We ran evGW0@r²SCAN on tungstenite (WS2) [P63/mmc] and found that its calculated direct gap Eg,dir is 2.388 eV. Experiment gives WS2 (P63/mmc) a smallest direct gap of 2.0 eV (300 K, A exciton transition energy, exciton binding not added).
We ran HISS on Sn2GeC5 [P3m1] (remark: doubtful) and found that its calculated direct gap Eg,dir is 0.431 eV.
When NaGeSb [P63mc] (-1% biaxial strain parallel to (0001)) is calculated with evGW0@r²SCAN, the calculated direct gap Eg,dir is 1.436 eV.
When NbIrSi [F-43m] is calculated with HSE, the calculated direct gap Eg,dir is 1.741 eV.
When zinc blende SnGe (at a pressure of 1.5 GPa) is calculated with HSE (remark: doubtful), the calculated direct gap Eg,dir is 0.207 eV.
When Al6PAs4Sb [Pmm2] (constrained to the Ga6PAs4Sb lattice) is calculated with MN12-SX, the calculated direct gap Eg,dir is 1.713 eV.
When Sb4AlNAs4 [I-4] (+1% uniaxial strain along [110]) is calculated with HSE (remark: doubtful), the calculated direct gap Eg,dir is 0.579 eV.
When Ga2Al2BP5 [R3m] (on the lattice of Ga2Al2BAs5) is calculated with TASK, the calculated direct gap Eg,dir is 1.194 eV.
When Ba2ZnO3 [Cmc21] is calculated with PBE0, the calculated direct gap Eg,dir is 4.144 eV.
We ran r²SCAN+SOC on Mg3Hg2Te5 [R3m] (at a pressure of 2 GPa) and found that its calculated direct gap Eg,dir is 0.681 eV.
We ran PBE0 on SnTeS4 [P2/m] and found that its calculated direct gap Eg,dir is 2.352 eV.
When Mg3ZnO4 [P3m1] (+0.75% biaxial strain parallel to (0001)) is calculated with GGA-PBEsol, the calculated direct gap Eg,dir is 2.043 eV.
When LaScTa2O8 [C2] (-2% biaxial strain in the (100) plane) is calculated with evGW0@PBEsol, the calculated direct gap Eg,dir is 6.040 eV.
When Hf2TiGeC4 [P3m1] (constrained to the Hf2TiSiC4 lattice) is calculated with DD-RSH-CAM, the calculated direct gap Eg,dir is 1.798 eV.
When chalcopyrite GaAlAs2 [I-42d] is calculated with r²SCAN, the calculated direct gap Eg,dir is 1.789 eV.
When double perovskite Ba2ScNbO6 [Fm-3m] is calculated with PBE0, the calculated direct gap Eg,dir is 4.961 eV.
When Cd2HgSTe2 [I-4m2] is calculated with r²SCAN, the calculated direct gap Eg,dir is 0.369 eV.
When MgZrN2 [R-3m] (ε_biax = +2% in the (0001) plane, all other strains zero) is calculated with LC-ωPBE, the calculated direct gap Eg,dir is 8.225 eV.
We ran HSE on Ag2Ga2SeSTe2 [C2] (-0.5% biaxial strain parallel to (001)) and found that its calculated direct gap Eg,dir is 1.471 eV, its strain energy Es is 0.302 meV/atom and its ⟨σ∥⟩ (tension positive) is -0.364 GPa.
We ran HSE on ScInN2 [C2/m] (+2.4% strain along [001], no Poisson relaxation) and found that its calculated direct gap Eg,dir is 2.557 eV.
When Al5P3BiSb [R3m] is calculated with TASK, the calculated direct gap Eg,dir is 1.018 eV.
When In4GaP2Sb3 [R3m] (+2.4% biaxial strain parallel to (0001)) is calculated with PBE0-1/3, the calculated direct gap Eg,dir is 1.010 eV, the strain energy Es is 12.45 meV/atom and the ⟨σ∥⟩ (tension positive) is 2.713 GPa.
We ran GW (G0W0 from r²SCAN) on In2Al3P5 [R3m] and found that its calculated direct gap Eg,dir is 2.693 eV.
When Mg3CaO4 [Pmmm] is calculated with HSE, the calculated direct gap Eg,dir is 5.725 eV.
When CsNaCdS2 [I-4m2] is calculated with HSE, the calculated direct gap Eg,dir is 2.748 eV.
We ran DD-r²SCANH on R-Nb2O5 (+2% strain along [010], no Poisson relaxation) and found that its calculated direct gap Eg,dir is 5.080 eV. Experiment gives unstrained Nb2O5 (orthorhombic, Pbam) a band gap of 3.5 eV.
We ran r²SCAN0 on Au2ZnSiS4 [Pmn21] and found that its calculated direct gap Eg,dir is 3.564 eV.
We ran LDA on AlTe [R3m] (at 4 GPa) and found that its calculated direct gap Eg,dir is 1.669 eV.
We ran HSE on CsAgI2 [P4/nmm] (constrained to the CsAgBr2 lattice) and found that its calculated direct gap Eg,dir is 2.983 eV.
When Cd3ZnS3Te [Pm] (ε_biax = +1% in the (010) plane, all other strains zero) is calculated with DD-r²SCANH, the calculated direct gap Eg,dir is 2.072 eV.
We ran HSE on SnGe3SeTe3 [Pm] (-0.5% biaxial strain parallel to (001)) and found that its calculated direct gap Eg,dir is 0.854 eV.
We ran M06-SX on NaKInGaF6 [F-43m] (sheared by +4.5% between the [001] and [110] axes) and found that its calculated direct gap Eg,dir is 5.489 eV, its strain energy Es is 1.913 meV/atom and its shear component of the stress tensor is 0.937 GPa.